{"formula": "CuLa3", "sg": "#123", "xc": "GGA-PBEsol", "volume [Å³/atom]": 28}
{"formula": "C5H5Cl3Hf", "sg": "#11", "case": "pressurized to 1.5 GPa", "xc": "HSE06+D3", "volume [Å³/atom]": 14}
{"formula": "PbZnY", "sg": "#194", "xc": "GGA-PBEsol", "volume [Å³/atom]": 23}
{"formula": "MgBaSeSO8", "sg": "#146", "case": "pressurized to 5 GPa", "xc": "r²SCAN", "volume [Å³/atom]": 12}